Simulation summary

unimolecular rate theory on CCSD(T)//PBE0-D3(BJ) run on gaseous AlBr2Cl, N2 bath gas at 100 Pa, reactant at 10 Pa (remark: the same calculation in ωB97M-V missed its lab check on main-group rates) finished: upper-limit log10 k_tot (k_tot in s⁻¹), single-step unimolecular dissociation, all channels, 100 °C = -43.1, upper-limit log10 k_tot (k_tot in s⁻¹), single-step unimolecular dissociation, all channels, 200 °C = -31.3, upper-limit log10 k_tot (k_tot in s⁻¹), single-step unimolecular dissociation, all channels, 300 °C = -23.7, upper-limit log10 k_tot (k_tot in s⁻¹), single-step unimolecular dissociation, all channels, 400 °C = -18.4